First-principles data

## TiHfSbSe6 (C2/m)
r2SCAN+rVV10 results
mass density: 6.05 g cm⁻³
E_hull (compound itself excluded from the hull): 42 meV per atom
cohesive energy (E_coh): 4.39 eV/atom

## Fe2CuTlSe2S2 (I-4m2)
r2SCAN results
mass density: 5.76 g cm⁻³
cohesive energy (E_coh): 3.77 eV/atom

## zircon-type ScAsO4 (I4_1/amd)
r2SCAN results
mass density: 4.41 g cm⁻³
E_hull (compound itself excluded from the hull): -117 meV per atom
cohesive energy (E_coh): 5.51 eV/atom

## Ge2Te (Pmma)
r2SCAN+rVV10 results
mass density: 5.43 g cm⁻³
E_hull (compound itself excluded from the hull): 46 meV per atom
cohesive energy (E_coh): 3.54 eV/atom
electronic DOS g(EF): 0.11 per eV per atom

## cristobalite-type BPO4
r2SCAN+rVV10 results
mass density: 2.85 g cm⁻³
E_hull (compound itself excluded from the hull): -182 meV per atom
cohesive energy (E_coh): 6.06 eV/atom
experiment: density = 2.76 g/cm³ (high-cristobalite type, flotation)

## TcNi2B2 (C2/m)
r2SCAN results
mass density: 8.56 g cm⁻³
cohesive energy (E_coh): 5.86 eV/atom
electronic DOS g(EF): 0.539 per eV per atom

## Mg2BiSe3F (P-6m2)
r2SCAN+rVV10 results
mass density: 5.96 g cm⁻³
E_hull (compound itself excluded from the hull): 256 meV per atom
cohesive energy (E_coh): 3.53 eV/atom

## Cu2O3 (Fdd2)
r2SCAN results
mass density: 5.93 g cm⁻³
E_hull (compound itself excluded from the hull): 73 meV per atom
cohesive energy (E_coh): 3.81 eV/atom

## In3Ir12TaB2 (P-4m2)
r2SCAN results
mass density: 18.20 g cm⁻³
E_hull (compound itself excluded from the hull): 6 meV per atom
cohesive energy (E_coh): 6.60 eV/atom
electronic DOS g(EF): 0.39 per eV per atom

## ThFe2As2 (I4/mmm)
r2SCAN results
mass density: 8.98 g cm⁻³
E_hull (compound itself excluded from the hull): 104 meV per atom
cohesive energy (E_coh): 4.86 eV/atom
electronic DOS g(EF): 0.33 per eV per atom

## Ga2ZnSiS6 (P6_3/mcm)
r2SCAN+rVV10 results
mass density: 3.69 g cm⁻³
E_hull (compound itself excluded from the hull): 254 meV per atom
cohesive energy (E_coh): 3.70 eV/atom

## SnFeLaO5 (P2_1)
r2SCAN+U+rVV10 results
mass density: 6.24 g cm⁻³
E_hull (compound itself excluded from the hull): 46 meV per atom

## Pd4H3 (Pm-3m)
r2SCAN results
mass density: 10.64 g cm⁻³
E_hull (compound itself excluded from the hull): 38 meV per atom
cohesive energy (E_coh): 3.41 eV/atom
electronic DOS g(EF): 0.27 per eV per atom

## Sn3Pb5TiRb4Cs8S4 (P1)
r2SCAN+rVV10 results
mass density: 4.58 g cm⁻³
cohesive energy (E_coh): 2.88 eV/atom

## Y2Ba3P4 (R3)
r2SCAN results
mass density: 4.41 g cm⁻³
E_hull (compound itself excluded from the hull): 193 meV per atom
cohesive energy (E_coh): 4.43 eV/atom

## GeRuSiO6 (P21/c)
r2SCAN results
mass density: 4.54 g cm⁻³
E_hull (compound itself excluded from the hull): 166 meV per atom
cohesive energy (E_coh): 5.39 eV/atom

## Mo2La2Te5 (P4/mmm)
r2SCAN+rVV10 results
mass density: 6.80 g cm⁻³
E_hull (compound itself excluded from the hull): 242 meV per atom
cohesive energy (E_coh): 4.58 eV/atom
electronic DOS g(EF): 0.08 per eV per atom

## Pt3Pd3Fe2 (R-3m)
r2SCAN results
mass density: 14.50 g cm⁻³
E_hull (compound itself excluded from the hull): -3 meV per atom
cohesive energy (E_coh): 5.07 eV/atom
electronic DOS g(EF): 0.60 per eV per atom

## ZrCrCoO5 (P2_1/c)
r2SCAN+U results
mass density: 5.68 g cm⁻³
E_hull (compound itself excluded from the hull): 122 meV per atom

## CaPd2O6Se (P-1)
r2SCAN results
mass density: 5.11 g cm⁻³
E_hull (compound itself excluded from the hull): 147 meV per atom
cohesive energy (E_coh): 4.16 eV/atom

## TiHf2O5 (Amm2)
r2SCAN+U results
mass density: 7.40 g cm⁻³
E_hull (compound itself excluded from the hull): 306 meV per atom
electronic DOS g(EF): 0.28 per eV per atom

## wurtzite HgSe
r2SCAN+rVV10 results
mass density: 8.00 g cm⁻³
E_hull (compound itself excluded from the hull): 29 meV per atom
cohesive energy (E_coh): 1.95 eV/atom
electronic DOS g(EF): 0.01 per eV per atom
experiment: HgSe (F-43m): cohesive energy = 80 kcal/mol; HgSe (zincblende, F-43m): density = 8.24 g/cm³ (calculated from unit cell)

## SnSr4O5 (P4/nmm)
r2SCAN results
mass density: 5.16 g cm⁻³
E_hull (compound itself excluded from the hull): 75 meV per atom
cohesive energy (E_coh): 5.10 eV/atom

## HfAl2N3 (P3m1)
r2SCAN results
mass density: 6.96 g cm⁻³
E_hull (compound itself excluded from the hull): 24 meV per atom
cohesive energy (E_coh): 6.35 eV/atom
electronic DOS g(EF): 0.06 per eV per atom

## CaBa3GeN4 (P-1)
r2SCAN results
mass density: 5.29 g cm⁻³
cohesive energy (E_coh): 4.21 eV/atom

## AgPdFe2 (Pmma)
r2SCAN results
mass density: 9.67 g cm⁻³
E_hull (compound itself excluded from the hull): 3 meV per atom
cohesive energy (E_coh): 4.14 eV/atom
electronic DOS g(EF): 0.53 per eV per atom

## Ni2Pd2Cu (I4/mmm)
r2SCAN results
mass density: 10.39 g cm⁻³
cohesive energy (E_coh): 4.30 eV/atom
electronic DOS g(EF): 0.646 per eV per atom

## Y7B3 (R-3m)
r2SCAN results
mass density: 4.07 g cm⁻³
E_hull (compound itself excluded from the hull): 282 meV per atom
cohesive energy (E_coh): 4.74 eV/atom
electronic DOS g(EF): 0.54 per eV per atom

## ScNdTe3 (Cmcm), ISPIN = 1
r2SCAN+rVV10 results
mass density: 6.27 g cm⁻³
electronic DOS g(EF): 0.024 per eV per atom

## Ga2RhV (Fm-3m)
r2SCAN results
mass density: 8.68 g cm⁻³
E_hull (compound itself excluded from the hull): 21 meV per atom
cohesive energy (E_coh): 4.45 eV/atom
electronic DOS g(EF): 0.36 per eV per atom

## SrCo2GeO6 (P21/c)
r2SCAN+U results
mass density: 5.04 g cm⁻³
E_hull (compound itself excluded from the hull): 73 meV per atom

## MoSbO4 (P-42_1m)
r2SCAN+U results
mass density: 6.51 g cm⁻³
E_hull (compound itself excluded from the hull): 0 meV per atom